According to PBEsol, NiAg5In4 [C2/m] (-1.2% (001) biaxial strain) has a volume of 20 Å³ per atom.